Calculated properties

a mean-field microkinetic model on r2SCAN+rVV10//rev-vdW-DF2 (worse than guessing on published processes) run on thermal NiAl ALD (substrate: Al/Ni-terminated NiAl(110), sequence: Ni(CH2CHCH2)Cp/purge/Al(C2H5)3/purge), doses: 10 Pa for 2 s then 100 Pa for 10 s, with 5 s purges (remark: this model missed its lab check; the model has no sink for the precursor's carbon, so any that stays limits growth; no growth of NiAl, with solid C favoured; that may be false, as this functional puts deposition too far uphill; not yet steady) finished: net per-cycle Al growth at 100 °C = 0.00 atoms/nm², net per-cycle Ni growth at 100 °C = 0.00 atoms/nm², net per-cycle Al growth at 300 °C = 0.0054 atoms/nm², net per-cycle Ni growth at 300 °C = 0.00 atoms/nm², net per-cycle Al growth at 400 °C = 0.047 atoms/nm², net per-cycle Ni growth at 400 °C = 0.00 atoms/nm²
PBE0-D3(BJ)/SMD//B3LYP-D4 with no outer waters run on aqueous conversion of [Cu(C2H7NO)(H2O)2]⁺ (T-shaped, singlet, ligand bound by 1 amine N, protonated at alcohol O) to [Cu(C2H7NO)(H2O)]⁺ (T-shaped, singlet, ligand bound by 1 alcohol OH and 1 amine N, protonated at coordinated alcohol O), balanced by liquid water; ligand, in any protonation state: ethanolamine (remark: not checked against measurements) finished: standard ΔG at 25 °C = -9.9 kJ/mol